Computed values

Compound  Space group  Theory  Remark  Energy of mixing from K3BP2 and K3BAs2 in the C2/c structure [meV/atom]
K3BAsP  Cc  HISS  doubtful: it includes the strain energy of another functional's geometry  -0.412